With RPBE, we obtain for migration of the N interstitial in fcc Ir [Fm-3m] (path: the lowest for long-range travel) a barrier height for migration of 2.03 eV. With PBEsol, we obtain for a vacant Si site on the Sc/Si-terminated (001) facet of ScSi (structure type CrB) (ideal bulk termination) (remark: the same calculation in r2SCAN missed its lab check on pure metals' adatoms) a migration energy Em for motion along [100] of 1.52 eV, a diffusion activation energy Q = E_f + Em along [100], stoichiometric crystal at 300 °C of 2.30 eV, a migration energy perpendicular to [100] of 2.09 eV and a Q⊥ (E_f + Em) for diffusion perpendicular to [100], stoichiometric crystal at 300 °C of 2.88 eV. With PBEsol on r²SCAN geometries, we obtain for vacancy-assisted Co migration in W [Pm-3n] (W-site substitutional–vacancy pair, vacancy also on the W site) (remark: not checked against measurements) a migration barrier Em (∥ [001]) of 2.86 eV, an upper bound on the 3D migration barrier of 2.93 eV, a highest transition-state energy among the impurity hops, referenced to the ground-state impurity–vacancy complex of 2.50 eV and a binding energy of the solute–vacancy pair (positive values mean binding) of 0.07 eV. Calculations on the Cu monovacancy on the mixed Al–Cu termination of C2/m CuAl(20-1) (ideal cut, cell with β = 125°) with PBEsol (remark: the same calculation in r2SCAN missed its lab check on pure metals' adatoms; a lower path may exist; a lower form of the defect may exist; another, rearranged cut of this plane is lower; this ideal face wouldn't be stable in equilibrium) yield a migration energy Em for motion along [0-10] of 1.32 eV, a diffusion activation energy Q = E_f + Em along [0-10], stoichiometric crystal at 300 °C of 1.54 eV, a migration energy perpendicular to [0-10] of 1.34 eV and a Q⊥ (E_f + Em) for diffusion perpendicular to [0-10], stoichiometric crystal at 300 °C of 1.56 eV. With r²SCAN, we obtain for diffusion of the Ni self-interstitial along the coincidence interface of NiAl(110) with Ru(0001) (8:15 surface unit cells, twist angle 30°, in-plane strain in Ru of -0.2% and -2.2%) (remark: this method missed its lab check; an idealized interface; may depend on the cell's width) a ΔEm ([1-10]) of 1.51 eV. Calculations on Va(In)-mediated Ti(In) diffusion in zinc-blende InP [F-43m] (path: the lowest for long-range travel, charge -2) with r²SCAN yield a barrier height for migration of 1.53 eV. With HSE06 on r²SCAN geometries, we obtain for Ti vacancy diffusion in N1 Ti2 [P4_2/mnm] (diffusion of a constituent element) (remark: not checked against measurements; a hybrid on so coarse a k-mesh is unreliable in a metal; activation energies built on it missed their lab check) a migration barrier in all three dimensions of 2.47 eV. Calculations on vacancy-assisted Mn migration in Al1 Ni1 [Pm-3m] (Ni-site substitutional–vacancy pair, vacancy also on the Ni site) with RPBE on r²SCAN geometries (remark: not checked against measurements; an upper bound; activation energies built on it missed their lab check) yield a migration barrier in all three dimensions of 2.44 eV and a highest transition-state energy among the impurity hops, referenced to the ground-state impurity–vacancy complex of 1.88 eV. Calculations on a vacant Ti site on the Si/Ti-terminated (110) facet of TiSi (structure type FeB) (ideal bulk termination) with PBEsol (remark: the same calculation in r2SCAN missed its lab check on pure metals' adatoms; a lower path may exist; uses lower magnetic states in which it wasn't relaxed; another, rearranged cut of this plane is lower; this ideal face wouldn't be stable in equilibrium) yield a migration energy Em for motion along [001] of 2.69 eV, a diffusion activation energy Q = E_f + Em along [001], stoichiometric crystal at 300 °C of 3.05 eV, a migration energy perpendicular to [001] of 3.67 eV and a Q⊥ (E_f + Em) for diffusion perpendicular to [001], stoichiometric crystal at 300 °C of 4.03 eV. Calculations on interstitial Al in Al3Ti [I4/mmm] (D022 structure) with r²SCAN (remark: this method missed its lab check on diffusion in compounds) yield a migration barrier in the basal plane of 1.15 eV, an activation energy for diffusion in the basal plane (formation + migration), stoichiometric crystal at 300 °C of 3.40 eV, an Em along c of 1.63 eV and an activation energy for diffusion along c (formation + migration), stoichiometric crystal at 300 °C of 3.89 eV. With PBEsol, we obtain for osmium-on-aluminum-site plus aluminum monovacancy pair in Al3 Os2 [I4/mmm] (remark: the same calculation in r2SCAN missed its lab check on diffusion in compounds; its lowest form is Os vacancy plus 2 × Os on Al's site; a lower path may exist; uses lower magnetic states in which it wasn't relaxed) an Em along c of 3.10 eV, an activation energy for diffusion along c (formation + migration), stoichiometric crystal at 300 °C of 5.99 eV, an activation energy for c-axis migration, measured from the lowest-lying metastable configuration on the path of 2.42 eV and an ETS for migration along [001], with the unreconstructed defect as the energy zero of 2.41 eV. With RPBE, we obtain for diffusion of the W self-interstitial along the (211) twin boundary in C11b WSi2 (remark: not checked against measurements; the defect's lowest form includes an antisite, and might come apart; a path might leave an antisite behind; may depend on the cell's width) a ΔEm ([1-20]) of 2.49 eV, a ΔEm ([21-5]) of 2.49 eV, an excess migration barrier over bulk for the easiest direction of 0.95 eV and a migration barrier in the easiest direction minus the bulk's, plus the segregation energy of -4.58 eV. Calculations on Va(Ga)-mediated Hf(Ga) diffusion in wurtzite GaN (path: the lowest for long-range travel within one plane, charge -2) with PBEsol (remark: not checked against measurements) yield a barrier height for migration of 2.35 eV. With RPBE on r²SCAN geometries, we obtain for migration of the Au interstitial in Si3 Ti5 [P6_3/mcm] (remark: not checked against measurements) a migration barrier Em (∥ [001]) of 0.56 eV, an upper bound on the 3D migration barrier of 3.41 eV, a solution energy at the highest saddle point, relative to bulk Au of 1.79 eV, a ΔE (true interstitial − most stable form, on a host atom's site) of 0.48 eV and a diffusion barrier between interstitial sites, excluding paths that rest on a host atom's site of 0.08 eV. With RPBE, we obtain for the Al vacancy on Al/Zr-terminated L12 Al3Zr(111) (ideal cut) (remark: the same calculation in r2SCAN missed its lab check on pure metals' adatoms) a barrier height for migration of 1.08 eV and an activation energy for diffusion (formation + migration), stoichiometric crystal at 300 °C of 2.71 eV. Calculations on vacancy-assisted Co migration in Nb [Im-3m] (Nb-site substitutional–vacancy pair, vacancy also on the Nb site) with r²SCAN (remark: not checked against measurements) yield a migration barrier in all three dimensions of 1.48 eV, a highest transition-state energy among the impurity hops, referenced to the ground-state impurity–vacancy complex of 1.48 eV and a binding energy of the solute–vacancy pair (positive values mean binding) of 0.32 eV.